First-principles data

With PET-OMAD-S (machine-learned potential), we obtain for Ga4N3P (Cm) an E_form of -0.36 eV per atom.
Calculations on Hf3CN2 (I4/mmm) with PBEsol yield an E_form of -1.71 eV per atom.
With LDA, we obtain for InAsS4 (I-4) (remark: doubtful: it includes the strain energy of another functional's geometry) an E_form of -0.26 eV per atom.
With PET-OMat-S (machine-learned potential), we obtain for AlNi3Pt4 (I4/mmm) an E_form of -0.38 eV per atom.
With r2SCAN, we obtain for CsRbS (P63/mmc) an E_form of -1.19 eV per atom.
With r2SCAN+D3(BJ)-ATM, we obtain for Ba3SrTa2Se9 (P-3m1) an E_form of -1.57 eV per atom.
Calculations on CuInTe2 (R3m) with PET-MAD-S 1.6 (machine-learned potential) yield an E_form of -0.33 eV per atom. Experiment gives CuInTe2 (I-42d) a formation enthalpy of -107.1 kJ/mol.
With r2SCAN+SOC, we obtain for TiCuZnAl (F-43m) an E_form of -0.23 eV per atom.